First-principles data

compound  symmetry  theory  result
HfVS2Se2  C2/m  DFT-PBEsol  net magnetic moment μ 0.17 μB per atom
BePbSn2Te4  P2/m  DFT (r2SCAN)  cell volume per atom 30.0 Å³ per atom